Q: What does PBEsol give for tungsten atoms randomly occupying tantalum lattice sites in ditantalum nitride [P-3m1, trigonal] (3.0 defects per 100 lattice sites, i.e. 5% of the Ta sublattice)?
A: The root-mean-square displacement of the atoms from their lattice sites is 0.02 Å and the largest principal strain against the perfect crystal at equal volume (in any cell, uncertain by up to 2 points) is 0.4 %.